DFT results

* BaSr(CN2)Br2 [Cm]: HSE computed minimum direct energy gap 5.38 eV, computed fundamental gap including spin–orbit effects 5.04 eV
* Au₃KSeS [P3m1, #156]: r2SCAN+rVV10 in-plane electron effective mass m*ab 0.34 m0, electron effective mass me* along the c direction 0.99 m0
* Sc₄NiC₂Bi [P6̄m2, #187]: r²SCAN N(EF) including spin-orbit coupling 0.36 per eV per atom
* MnNa₆Te₄ [P6₃mc, #186]: r2SCAN+rVV10 shifted to the HSE06 gap ordinary refractive index at 589 nm 2.38, refractive index for 589 nm light polarised parallel to the c-axis 2.39
* Ba6PtAg [P-31c]: r²SCAN volume per atom 53.1 Å³ per atom
* Ca2N2Br [C2/c]: r²SCAN volume per atom 18.0 Å³ per atom
* GdB6 [Pm-3m]: r²SCAN spectral reflectance R(λ) at 450 nm 23 %, spectral reflectance R(λ) at 550 nm 18 %, spectral reflectance R(λ) at 633 nm 26 %, spectral reflectance R(λ) at 650 nm 37 %
* RbBiO2 [C2/c]: r²SCAN average Rb Bader charge 0.84 e, average Bi Bader charge 1.70 e, average O Bader charge -1.27 e
* Mn3VCl8 [R-3m]: r2SCAN+U+rVV10 electron effective mass 3.20 m0
* Ni₆CaP₄ [P6̄m2, #187]: r²SCAN spectral width of the hyperbolic regime 0.00 eV, ⟨ε2^inter⟩ (800–2500 nm) 38
* Sc2InAl [Pmmm]: r²SCAN volume-normalised absorption cross-section of a small spherical particle in water over 400–700 nm 15 μm²/μm³, volume-normalised absorption cross-section of a small spherical particle in water over 700–1350 nm 6.9 μm²/μm³
* Cu₂Rh [P3̄m1, #164]: r²SCAN ε1 at 633 nm -15, imaginary permittivity ε″ at 633 nm 19